Computed values

When one He atom in ZrO2 glass (at one cell's lowest site, centred 2.34 Å from the nearest atom of the undisturbed glass, closest contact He to O 2.43 Å, at rest) is calculated with r2SCAN+rVV10 (remark: a learned potential made the glass), the harmonic vibrational frequency of the guest's highest mode with the glass atoms frozen is 340 cm⁻¹, the 2nd largest harmonic wavenumber of the guest species with the host immobilized is 300 cm⁻¹ and the 3rd highest guest harmonic frequency in the frozen-host approximation is 250 cm⁻¹.

When a vacancy of N next to interstitial H in wurtzite AlN (space group P63mc) (charge +1, spin 1/2, about C1 symmetry) is calculated with r2SCAN on HSE06 geometries (remark: this charge is never the stable one), the integrated spin density summed over all Al sites is 0.55 electrons, the integrated spin density summed over all H sites is 0.19 electrons and the integrated spin density summed over all N sites is 0.26 electrons.

We ran HISS on O vacancy in a-InGaZnO4 (quench rate 3 K/ps) (mean over samples) (remark: a learned potential made the glass; not checked against measurements; some of its traps are shallow in r2SCAN, and may ionise in a larger cell) and found that its energy of the conduction band minimum relative to the (+2/0) transition level, between each charge state's most favourable site is 0.06 eV.

When the reaction cyclo[C(CH2CH3)CH2CH2CHCH]* → EtCpH* + H* on Al-terminated RuAl(100) (EtCpH: 1-ethylcyclopentadiene) is calculated with optB88-vdW//rev-vdW-DF2 (remark: not checked against measurements), the surface reaction energy ΔE, each adsorbate in its own cell is 0.12 eV.

We ran r2SCAN meta-GGA on the P–vacancy pair (E center) (PGe–VGe) in Ge (at the measured lattice, charge -3, atom: Ge with 1 P at 2.38 Å and 3 Ge at 2.45 to 2.48 Å, 2.4 Å from the defect) and found that its ground-state q_Bader(Ge) is 0.15 e and its Bader charge difference Δq of Ge (defective minus pristine crystal) is 0.15 e.

When the reaction MoCp2* + O* → Mo(cyclo[CCHCHCHCH])(Cp)* + OH* on Mo(111) is calculated with harmonic transition-state theory on r2SCAN+rVV10//rev-vdW-DF2 (remark: the same calculation in rev-vdW-DF2 missed its lab check on barriers; a lower minimum than the products' lies just after the saddle), the log10 of the reverse rate constant in s⁻¹ at 300 °C, per site at unit coverages is 8.0.

When the decomposition of chemisorbed or physisorbed CH3CH2CH3 to surface-bound CH3CH2CH2 and H on Hf/N-terminated HfN(100) is calculated with r2SCAN+rVV10//rev-vdW-DF2 (remark: not checked against measurements; the program warned about an electronic state), the surface reaction energy ΔE, each adsorbate in its own cell is -0.42 eV.

We ran RPBE//rev-vdW-DF2 on the reaction H2* → 2 H* on Mo/N-terminated β-Mo2N(001) (remark: not checked against measurements) and found that its surface reaction energy ΔE, each adsorbate in its own cell is -0.26 eV.

We ran PBE0-D3(BJ)//ωB97X-D3(BJ) on the gas-phase dissociative electron attachment e⁻ + ZrF3(NH2) → ZrF2(NH2) + F⁻ (remark: not checked against measurements) and found that its minimum energy thermochemically required for the reaction at 0 K is 3.30 eV.

We ran ωB97M-V//ωB97X-D3(BJ) on the vapor-phase ligand metathesis of PtCl2(CO)2 with Al(CH3)3 giving Pt(CH3)Cl(CO)2 and Al(CH3)2Cl (remark: not checked against measurements) and found that its ΔH of reaction at 298 K is -110.1 kJ/mol, its ΔG_rxn (100 °C, 1 bar) is -114.6 kJ/mol, its ΔG_rxn (200 °C, 1 bar) is -115.9 kJ/mol, its ΔG_rxn (300 °C, 1 bar) is -117.1 kJ/mol and its ΔG_rxn (400 °C, 1 bar) is -118.3 kJ/mol.

When bis(ethylbenzene)molybdenum adsorbed on a full inhibitor layer of acetylacetone (enol) (bound by Hacac + OH* → C5H7O2* + H2O; 3.6 per nm²), less one molecule per cell, on amorphous Al2O3 with 7.2 OH per nm² (1.11 nm² cell) is calculated with r2SCAN+rVV10 (remark: not checked against measurements; crowded by its periodic images; one patch of a glass that a learned potential made; the slab has a lower form), the molecular ΔE_ads (negative for binding) is -0.77 eV.

We ran ωB97M-V/SMD//B3LYP-D4 on the conversion of HF and SiF3(OSiF3) to SiF4 and SiF3(OH) in an aqueous medium (undissociated molecules at 1 mol/L in pure water, no explicit solvent) (remark: checked against only a few measurements; the continuum hydrates HF too weakly) and found that its change in Gibbs energy on reaction at 25 °C is -27.0 kJ/mol and its electronic energy of reaction is -19.3 kJ/mol.

We ran ωB97X-D3(BJ) on the gas-phase reaction Hf(CH3)2Cp2 + SiCl(OSiH3)3 → Hf(CH3)Cp2Cl + Si(CH3)(OSiH3)3 (second reactant: a molecular model of a chloride; surface modeled: silica) and found that its distance between the Hf and C atoms of the reacting bond in the first reactant is 2.25 Å, its Mayer's bond order for the reacting hafnium-carbon bond in the first-listed reactant is 1.07, its net charge on the Hf atom in reactant 1 by Hirshfeld partitioning is 0.53 e, its d(Si–Cl) of the reacting bond in the second reactant is 2.06 Å, its Si-Cl Mayer BO (reacting bond, reactant 2) is 1.12 and its q(Si) (Hirshfeld, reacting atom of reactant 2) is 0.57 e.

We ran ωB97M-V//r2SCAN+rVV10 on the reaction Ru(tmm)(CO)3 → Ru(tmm)(CO)2* + CO (Ru(tmm)(CO)3 = tricarbonyl(trimethylenemethane)ruthenium) on α-cristobalite SiO2(101) surface with 4.9 Si-H groups per nm² (1.63 nm² cell) (remark: r2SCAN+rVV10 missed its lab check on barriers; a higher saddle may lie on the way) and found that its reaction barrier from the adsorbed state is 1.67 eV and its transition-state energy referenced to the reactants at infinite separation is 1.20 eV.

When one H2 molecule on free-standing monolayer 1H-MoS2 with O in place of one S of the upper face (in its physisorption well on the upper side) is calculated with r2SCAN+rVV10, the largest atomic shift in the 2D host lattice is 0.01 Å and the total magnetic moment is 0.00 Bohr magnetons.

When the surface reaction Si3H8(a) → SiH3SiHSiH3(a) + H(a) on the Si termination of TiSi(210) (unit cell axes b < c < a) is calculated with harmonic transition-state theory on rev-vdW-DF2 (remark: this method missed its lab check on barriers; it probably has a faster way to split), the log10 of the reverse rate constant in s⁻¹ at 300 °C, per site at unit coverages is 7.7 and the log10 γ at 300 °C, γ = reaction probability per gas-surface collision is 0.0.